{"formula": "ZrMoS4", "sg": "P2/m", "xc": "MACE-MPA-0 (machine-learned potential)", "remark": "doubtful: it includes the strain energy of another functional's geometry", "ΔEf [eV atom⁻¹]": -1.0}
{"formula": "Zr2SeS", "sg": "No. 44", "xc": "DFT (r2SCAN)", "ΔEf [eV atom⁻¹]": -1.7}
{"formula": "sodium tetrachloroindate (NaInCl4)", "sg": "No. 156", "xc": "PBE+D3(BJ)", "ΔEf [eV atom⁻¹]": -1.2}
{"formula": "Cd2HgZn2S5", "sg": "Cm", "xc": "DFT-PBE", "ΔEf [eV atom⁻¹]": -0.6}
{"formula": "Pb2FeHgO4", "sg": "No. 123", "xc": "WC", "remark": "doubtful: it includes the strain energy of another functional's geometry", "ΔEf [eV atom⁻¹]": -1.0}
{"formula": "CaCdS2O8", "sg": "No. 38", "xc": "DFT (LDA)", "remark": "doubtful: it includes the strain energy of another functional's geometry", "ΔEf [eV atom⁻¹]": -2.1}
{"formula": "zinc aluminum selenide (ZnAl2Se4)", "sg": "No. 227", "xc": "WC", "remark": "doubtful: it includes the strain energy of another functional's geometry", "ΔEf [eV atom⁻¹]": -0.8}
{"formula": "In3AlO6", "sg": "No. 146", "xc": "SevenNet-l3i5 (machine-learned potential)", "ΔEf [eV atom⁻¹]": -1.9}
{"formula": "tetragonal double perovskite Sr2CdWO6", "sg": "I4/m", "xc": "DFT (r2SCAN)", "ΔEf [eV atom⁻¹]": -2.6}
{"formula": "KScPb2O6", "sg": "No. 38", "xc": "DFT (r2SCAN)", "ΔEf [eV atom⁻¹]": -1.6}
{"formula": "ErHgSn", "sg": "No. 216", "xc": "DFT-PBEsol", "ΔEf [eV atom⁻¹]": -0.6}
{"formula": "HfSnO4", "sg": "No. 115", "xc": "DFT (r2SCAN)", "ΔEf [eV atom⁻¹]": -2.8}
{"formula": "Fe4CoNi3", "sg": "No. 139", "xc": "DFT-PBE", "remark": "doubtful: it includes the strain energy of another functional's geometry", "ΔEf [eV atom⁻¹]": 0.0}
{"formula": "TiMoN2", "sg": "No. 187", "xc": "DFT-PBE", "ΔEf [eV atom⁻¹]": -0.9}
{"formula": "Pd2InSb", "sg": "No. 31", "xc": "DFT (LDA)", "remark": "doubtful: it includes the strain energy of another functional's geometry", "ΔEf [eV atom⁻¹]": -0.4}
{"formula": "SrYGaO4", "sg": "I4mm", "xc": "DFT-PBEsol", "ΔEf [eV atom⁻¹]": -2.8}
{"formula": "HfRu2TiO8", "sg": "P4mm", "xc": "SevenNet-l3i5 (machine-learned potential)", "ΔEf [eV atom⁻¹]": -1.9}
{"formula": "PtCuAl", "sg": "No. 69", "xc": "MACE-MPA-0 (machine-learned potential)", "ΔEf [eV atom⁻¹]": -0.3}
{"formula": "YSc2Ga2N5", "sg": "No. 71", "xc": "SevenNet-0 (machine-learned potential)", "ΔEf [eV atom⁻¹]": -1.1}
{"formula": "HgTe2I", "sg": "No. 51", "xc": "DFT (r2SCAN)", "remark": "doubtful: it includes the strain energy of another functional's geometry", "ΔEf [eV atom⁻¹]": -0.1}
{"formula": "TaMnB4", "sg": "No. 160", "xc": "DFT-PBE", "remark": "doubtful: it includes the strain energy of another functional's geometry", "ΔEf [eV atom⁻¹]": -0.4}
{"formula": "Ca2In2O5", "sg": "No. 139", "xc": "DFT (r2SCAN)", "ΔEf [eV atom⁻¹]": -1.9}
{"formula": "Ti2TaWRu4", "sg": "No. 123", "xc": "PET-OMat-S (machine-learned potential)", "ΔEf [eV atom⁻¹]": -0.3}
{"formula": "ZnLaScO4", "sg": "I4mm", "xc": "SevenNet-l3i5 (machine-learned potential)", "ΔEf [eV atom⁻¹]": -2.6}